[PBEsol] SrCuTiH₆ (F4̄3m): lattice constant a = 7.401 angstrom